r2SCAN, of the electrons alone gives LiTlTe2 in I-42d a double refraction of 0.115 and a refraction index of 2.952.

r2SCAN, of the electrons alone, at long wavelengths gives NaAuSe in Cmcm a double refraction of 0.537 and a refraction index of 2.432.

r2SCAN, of the electrons alone, at long wavelengths gives LuThO3I in P4/nmm a double refraction of 0.126 and a refraction index of 2.139.

r2SCAN, of the electrons alone, at long wavelengths predicts that CsAgBr2 in Cmcm has a double refraction of 0.037 and a refraction index of 1.865.

Experiment gives LuAlO3 (Pnma) a refractive index of 1.94 (298 K, Ce-activated). r2SCAN, of the electrons alone, at long wavelengths predicts that orthorhombic LuAlO3 has a double refraction of 0.036 and a refraction index of 1.956.

r2SCAN, of the electrons alone, at long wavelengths gives LaBiO2Te in P4/nmm a double refraction of 0.491 and a refraction index of 3.057.

r2SCAN, of the electrons alone, at long wavelengths predicts that Lu2AgCuTe4 in P2/m has a double refraction of 0.105 and a refraction index of 3.139.

r2SCAN, of the electrons alone, at long wavelengths predicts that CsLiHfSe3 in Cmcm has a double refraction of 0.592 and a refraction index of 2.504.

r2SCAN, of the electrons alone, at long wavelengths gives KBePO4 in Pna21 a double refraction of 0.006 and a refraction index of 1.555.

r2SCAN, of the electrons alone, at long wavelengths predicts that CsLiHf2S5 in Cm has a double refraction of 0.539 and a refraction index of 2.191.

r2SCAN, of the electrons alone, at long wavelengths predicts that β-HfNBr has a double refraction of 0.273 and a refraction index of 2.303.

r2SCAN, of the electrons alone, at long wavelengths predicts that LaTeCl in P4/nmm has a double refraction of 0.236 and a refraction index of 2.738.

r2SCAN, of the electrons alone, at long wavelengths gives CsKPtP2 in Cmcm a double refraction of 0.960 and a refraction index of 2.679.

r2SCAN, of the electrons alone, at long wavelengths predicts that LiCaLaCl6 in P3 has a double refraction of 0.026 and a refraction index of 1.859.

r2SCAN, of the electrons alone, at long wavelengths gives BrCl in Cmcm a double refraction of 1.412 and a refraction index of 2.274.

r2SCAN, of the electrons alone, at long wavelengths gives Zr2Te4O11Cl2 in P-1 a double refraction of 0.216 and a refraction index of 2.093.